First-principles data

[TPSS] ordered Ta0.5Nb0.5P (space group R-3m) (remark: doubtful): average Fermi velocity = 5.879 10⁵ m/s
[PBE+D3(BJ)] Be2BiCl (space group P3m1) (remark: doubtful): average Fermi velocity = 3.728 10⁵ m/s
[WC] NiAs-type AuSn, -3% biaxial strain in the (11-20) plane (remark: doubtful): average Fermi velocity = 10.75 10⁵ m/s
[PBE] Ag2InSn (space group P-6m2), -1.5% uniaxial strain along [0001] (remark: doubtful): average Fermi velocity = 9.342 10⁵ m/s
[PBE] HfN (space group P63/mmc), -1% biaxial strain in the (0001) plane (remark: doubtful): average Fermi velocity = 4.865 10⁵ m/s
[WC] LaVZn2 (space group P4/mmm) (remark: not the ground state): average Fermi velocity = 2.420 10⁵ m/s, spin polarization P close to the Fermi level = 3.34 %, largest local magnetic moment (spin contribution) = 1.596 μB
[PBEsol] MnTe (space group P63/mmc), +4.5% shear strain between [11-20] and [0001]: average Fermi velocity = 3.446 10⁵ m/s, largest local magnetic moment (spin contribution) = 3.738 μB, strain energy = 4.333 meV atom⁻¹, stress in shear = 1.466 GPa; vs observed: unstrained MnTe (NiAs type, P63/mmc): ordered moment = 5 μB (for Mn)
[PBEsol] BaGe (space group Cmcm), +2% uniaxial strain along [001] (remark: doubtful): average Fermi velocity = 3.251 10⁵ m/s